Relaxed structures from a DFT study of these cases:
- a Ge dangling bond (backed by three O) with B in place of the Ge near the interface of GeO2 on Ge(001)
- a Ge dangling bond (backed by three O) near the interface of GeO2 on Ge(001)

They can include metastable forms and reference structures, such as a clean host or a free molecule. Learned potentials proposed many of the starting structures, and made any amorphous part.

A periodic cell (BGe123H5O63), relaxed in r2SCAN:
192
Lattice="11.3532 0 0 0 11.3532 0 0.4811 -0.3806 28.5721" pbc="T T T"
H 4.314 9.326 0.043
O 4.998 4.838 0.055
O 5.752 0.593 0.551
O 8.545 8.218 0.741
O 3.139 2.84 0.784
H 11.137 5.426 1.005
Ge 1.978 7.494 1.244
Ge 9.71 9.497 1.219
Ge 7.175 1.38 1.294
Ge 1.968 1.655 1.429
Ge 4.254 4.054 1.463
Ge 10.169 4.362 1.518
Ge 3.836 9.197 1.47
Ge 7.422 7.11 1.629
Ge 0.151 8.449 2.614
Ge 8.572 11.196 2.612
Ge 0.167 2.753 2.739
Ge 2.905 5.662 2.69
Ge 3.046 11.201 2.71
Ge 5.885 2.816 2.803
Ge 5.709 8.363 2.83
Ge 8.724 5.607 3.004
Ge 10.048 1.265 4.063
Ge 1.495 9.902 4.131
Ge 7.17 9.863 4.147
Ge 4.481 1.28 4.152
Ge 1.54 4.213 4.165
Ge 4.363 6.916 4.244
Ge 10.195 7.073 4.234
Ge 7.238 4.183 4.296
Ge 3.005 2.745 5.522
Ge 8.688 2.698 5.58
Ge 2.935 8.434 5.558
Ge 8.658 8.469 5.556
Ge 5.845 11.267 5.643
Ge 11.442 11.271 5.581
Ge 0.185 5.604 5.654
Ge 5.786 5.558 5.69
Ge 7.274 1.319 7.049
Ge 1.551 1.35 6.957
Ge 10.086 4.154 7.007
Ge 7.248 7.038 6.996
Ge 4.382 9.834 6.997
Ge 10.048 9.856 7.037
Ge 4.38 4.116 7.06
Ge 1.588 7.016 7.06
Ge 2.962 -0.08 8.385
Ge 0.162 2.751 8.429
Ge 8.651 5.591 8.397
Ge 5.82 8.431 8.431
Ge 11.481 8.42 8.441
Ge 8.663 -0.088 8.491
Ge 5.833 2.722 8.457
Ge 2.992 5.578 8.476
Ge 4.379 1.306 9.844
Ge 7.25 4.186 9.836
Ge 1.575 9.846 9.826
Ge 10.112 1.335 9.878
Ge 1.559 4.155 9.891
Ge 4.433 7 9.878
Ge 10.055 6.988 9.856
Ge 7.221 9.842 9.891
Ge 8.687 2.799 11.25
Ge 5.76 -0.106 11.289
Ge 11.538 -0.113 11.271
Ge 3 2.728 11.298
Ge 5.835 5.561 11.293
Ge 11.474 5.579 11.285
Ge 3.003 8.449 11.262
Ge 8.647 8.406 11.296
Ge 7.191 1.4 12.584
Ge 1.569 7.022 12.645
Ge 1.614 1.265 12.72
Ge 4.408 4.16 12.734
Ge 7.223 6.982 12.726
Ge 10.118 9.824 12.681
Ge 10.087 4.168 12.752
Ge 4.367 9.843 12.78
Ge 8.623 -0.026 13.901
Ge 11.556 2.686 14.091
Ge 2.948 5.607 14.085
Ge 11.569 8.409 14.137
Ge 5.833 2.727 14.15
Ge 8.664 5.616 14.169
Ge 5.772 8.375 14.157
Ge 2.975 -0.105 14.288
Ge 7.312 9.866 15.324
Ge 10.061 1.25 15.4
Ge 1.616 4.118 15.499
Ge 7.24 4.175 15.568
Ge 4.256 7.019 15.62
Ge 10.171 6.979 15.572
Ge 4.507 1.271 15.674
Ge 1.536 9.797 15.756
Ge 9.156 8.949 16.601
Ge 8.939 2.903 16.781
Ge 10.868 10.779 16.797
Ge 6.025 -0.222 16.912
Ge 3.312 3.037 16.95
Ge 11.348 5.276 16.895
Ge 5.612 5.45 16.89
O 10.076 4.126 17.331
Ge 2.951 8.41 17.284
O 4.466 4.257 17.561
H 6.911 0.627 17.821
H 0.594 5.636 18.234
O 6.373 6.424 18.173
O 8.393 8.809 18.211
O 8.482 2.163 18.329
O 10.754 0.138 18.442
O 2.476 2.476 18.412
Ge 4.725 9.699 18.399
O 2.089 7.453 18.584
O 10.681 7.475 19.349
O 3.973 11.045 19.271
O 6.771 3.892 19.583
Ge 9.179 8.339 19.696
O 5.52 8.713 19.657
Ge 8.282 3.009 19.834
Ge 6.339 7.17 19.759
Ge 0.957 8.001 19.814
O 1.074 9.744 19.76
Ge 11.011 10.755 20.001
Ge 2.593 2.888 20.108
O 9.665 3.989 20.233
O 3.872 4.042 20.354
O 7.953 7.373 20.454
O 1.127 3.692 20.572
O 9.671 9.768 20.593
Ge 5.528 4.352 20.748
Ge 4.002 0.199 20.93
O 5.592 6.088 20.927
O 11.336 0.649 21.138
O 2.792 1.441 21.059
O 8.085 1.864 21.135
O 5.615 0.759 21.297
Ge 10.958 3.846 21.401
O 1.281 7.543 21.468
O 3.614 10.199 21.944
Ge 6.642 1.892 22.129
O 5.959 3.51 22.227
O 10.933 5.387 22.183
O 5.789 8.331 22.566
O 10.62 2.725 22.695
Ge 11.096 1.053 22.82
Ge 0.493 6.714 22.801
Ge 4.594 9.48 23.189
O 9.829 0.102 23.523
O 3.372 2.716 23.567
O 10.534 7.571 23.649
O 7.16 1.501 23.73
O 7.794 6.393 23.747
O 1.195 0.922 23.775
Ge 6.209 7.151 23.817
H 3.913 3.421 23.944
O 1.805 6.287 23.878
O 4.758 6.144 24.057
O 5.338 10.791 24.062
O 3.389 8.666 24.163
Ge 2.074 2.186 24.607
Ge 9.322 6.725 24.634
Ge 3.267 6.975 24.582
B 9.572 10.661 24.613
Ge 6.844 0.071 24.659
O 8.239 10.363 24.841
O 1.059 3.575 24.904
O 10.068 5.226 25.119
O 6.192 8.295 25.16
O 10.562 10.163 25.398
O 2.787 1.497 26.043
Ge 11.269 4.298 25.993
O 8.867 7.708 26.033
O 6.54 0.64 26.281
O 3.083 6.768 26.31
Ge 7.208 8.04 26.547
O 1.699 10.132 26.49
O 11.732 7.773 26.696
Ge 11.441 9.501 26.742
O 10.425 2.982 26.794
Ge 2.661 0.102 27.069
O 0.836 5.17 27.209
O 6.495 6.585 27.193
Ge 1.662 6.73 27.366
O 4.236 10.742 27.354
Ge 5.969 10.925 27.525
O 8.134 4.326 27.633
O 6.934 9.434 27.564
Ge 9.371 3.201 28.195
O 10.675 9.902 28.268
Ge 6.962 5.397 28.399
O 1.805 0.57 28.522
O 8.611 1.638 28.514

A periodic cell (BGe123H5O63), relaxed in HSE06:
192
Lattice="11.3532 0 0 0 11.3532 0 0.4811 -0.3806 28.5721" pbc="T T T"
O 4.995 4.861 0.093
H 4.285 9.361 0.059
O 5.776 0.576 0.545
O 3.133 2.849 0.823
O 8.549 8.236 0.775
H 11.157 5.432 1.024
Ge 9.716 9.509 1.24
Ge 7.172 1.373 1.31
Ge 1.975 7.494 1.257
Ge 1.967 1.662 1.451
Ge 4.249 4.061 1.485
Ge 10.175 4.375 1.529
Ge 3.828 9.206 1.492
Ge 7.425 7.12 1.636
Ge 0.149 8.451 2.626
Ge 8.572 11.201 2.632
Ge 2.9 5.67 2.706
Ge 3.036 11.206 2.736
Ge 0.163 2.758 2.75
Ge 5.878 2.812 2.812
Ge 5.708 8.367 2.84
Ge 8.721 5.613 3.013
Ge 10.046 1.271 4.075
Ge 1.487 9.902 4.145
Ge 4.476 1.283 4.168
Ge 1.535 4.218 4.175
Ge 10.193 7.078 4.244
Ge 7.166 9.866 4.158
Ge 7.234 4.183 4.301
Ge 4.36 6.922 4.253
Ge 3.001 2.751 5.53
Ge 8.685 2.702 5.586
Ge 2.931 8.438 5.565
Ge 8.654 8.472 5.563
Ge 11.436 11.273 5.591
Ge 0.181 5.608 5.662
Ge 5.783 5.561 5.694
Ge 5.843 11.27 5.653
Ge 1.547 1.354 6.961
Ge 10.081 4.158 7.012
Ge 7.245 7.039 6.998
Ge 4.378 9.836 7.003
Ge 10.042 9.86 7.044
Ge 7.272 1.324 7.055
Ge 4.376 4.12 7.064
Ge 1.585 7.02 7.065
Ge 2.958 -0.076 8.387
Ge 0.159 2.754 8.43
Ge 8.647 5.596 8.399
Ge 5.818 8.433 8.431
Ge 11.477 8.423 8.444
Ge 8.659 -0.085 8.496
Ge 5.829 2.726 8.459
Ge 2.988 5.581 8.479
Ge 4.376 1.31 9.844
Ge 7.246 4.19 9.835
Ge 1.571 9.849 9.826
Ge 10.11 1.339 9.878
Ge 1.556 4.157 9.89
Ge 4.43 7.003 9.876
Ge 10.051 6.992 9.857
Ge 7.216 9.843 9.891
Ge 8.685 2.803 11.245
Ge 5.755 -0.105 11.286
Ge 11.534 -0.11 11.269
Ge 2.996 2.731 11.296
Ge 5.83 5.564 11.29
Ge 11.471 5.581 11.283
Ge 8.644 8.41 11.294
Ge 3.001 8.452 11.257
Ge 7.19 1.402 12.575
Ge 1.569 7.025 12.637
Ge 1.611 1.266 12.715
Ge 4.403 4.163 12.729
Ge 10.085 4.17 12.747
Ge 7.218 6.986 12.719
Ge 10.114 9.828 12.679
Ge 4.362 9.845 12.775
Ge 8.62 -0.02 13.898
Ge 5.829 2.725 14.136
Ge 11.554 2.688 14.084
Ge 2.944 5.611 14.08
Ge 5.768 8.378 14.149
Ge 11.57 8.413 14.126
Ge 8.659 5.619 14.155
Ge 2.969 -0.105 14.28
Ge 7.305 9.872 15.316
Ge 10.057 1.258 15.395
Ge 1.611 4.12 15.492
Ge 7.234 4.175 15.547
Ge 10.169 6.985 15.549
Ge 4.255 7.024 15.61
Ge 4.503 1.271 15.655
Ge 1.53 9.799 15.746
Ge 9.158 8.956 16.579
Ge 8.931 2.913 16.769
Ge 10.867 10.786 16.789
Ge 6.014 -0.219 16.905
Ge 3.311 3.033 16.929
Ge 11.337 5.283 16.877
Ge 5.61 5.447 16.869
O 10.059 4.145 17.3
Ge 2.946 8.411 17.27
O 4.467 4.25 17.519
H 6.906 0.635 17.804
H 0.586 5.652 18.212
O 6.379 6.393 18.157
O 8.41 8.792 18.186
O 8.472 2.177 18.312
O 10.772 0.121 18.442
O 2.51 2.454 18.396
Ge 4.717 9.698 18.393
O 2.082 7.447 18.556
O 10.68 7.462 19.337
O 3.982 11.023 19.295
O 6.774 3.887 19.588
O 5.525 8.687 19.609
Ge 6.344 7.154 19.73
Ge 9.182 8.325 19.672
O 1.066 9.712 19.738
Ge 8.279 3.005 19.823
Ge 0.955 7.976 19.792
Ge 11.022 10.732 19.994
Ge 2.607 2.879 20.085
O 9.667 3.968 20.229
O 3.878 4.035 20.332
O 7.952 7.366 20.421
O 1.121 3.654 20.522
O 9.674 9.752 20.561
Ge 5.526 4.348 20.738
Ge 4.014 0.193 20.943
O 5.595 6.08 20.898
O 2.828 1.453 21.053
O 8.075 1.863 21.119
O 11.38 0.578 21.164
O 5.62 0.751 21.317
Ge 10.972 3.825 21.374
O 1.264 7.522 21.444
O 3.63 10.21 21.973
Ge 6.648 1.892 22.123
O 5.956 3.501 22.207
O 10.973 5.35 22.174
O 5.774 8.316 22.57
O 10.647 2.694 22.654
Ge 11.131 1.035 22.824
Ge 0.493 6.699 22.785
Ge 4.605 9.476 23.208
O 9.873 0.102 23.553
O 3.373 2.76 23.61
O 10.521 7.53 23.627
O 7.162 1.506 23.723
O 7.78 6.376 23.736
O 1.223 0.945 23.785
Ge 6.198 7.131 23.806
O 1.809 6.306 23.86
H 3.913 3.46 23.987
O 4.746 6.137 24.056
O 5.373 10.771 24.073
O 3.407 8.658 24.18
Ge 2.079 2.207 24.631
Ge 9.307 6.704 24.618
Ge 3.263 6.971 24.584
B 9.588 10.666 24.634
Ge 6.86 0.086 24.663
O 8.251 10.385 24.838
O 1.041 3.57 24.933
O 10.055 5.22 25.129
O 6.189 8.263 25.147
O 10.546 10.149 25.437
Ge 11.252 4.301 26.008
O 8.844 7.686 26.008
O 2.784 1.522 26.067
O 6.549 0.641 26.284
O 3.064 6.753 26.305
Ge 7.198 8.028 26.533
O 1.694 10.18 26.491
O 11.76 7.805 26.742
O 10.411 2.996 26.817
Ge 11.458 9.523 26.771
Ge 2.672 0.125 27.082
O 0.81 5.189 27.214
O 6.5 6.583 27.203
Ge 1.663 6.727 27.378
O 4.244 10.765 27.352
O 6.913 9.426 27.533
Ge 5.975 10.926 27.521
O 8.116 4.312 27.675
Ge 9.366 3.204 28.217
O 10.703 9.91 28.3
Ge 6.956 5.404 28.411
O 1.828 0.574 28.541
O 8.629 1.644 28.561
